DFT results

formula & symmetry & system & method & result \\
\hline
Hf7ZrC2N2 & Pmm2, no. 25 & - & SCAN & theoretical energy band gap 0.00 eV \\
AlBrI2 & P-1 & at 8 GPa & PET-OMat-S+D3(BJ) (machine-learned potential) & cell volume per atom 26.4 Å^3/atom \\
O'3-sodium nickel oxide & - & ε_biax = +0.75% in the (001) plane & PBEsol & total magnetic moment per atom 0.25 μB per atom \\
Ti4PbC2Se & P-6m2 & - & r2SCAN & N(E) within ~0.2 eV of EF 0.449 states/eV per atom \\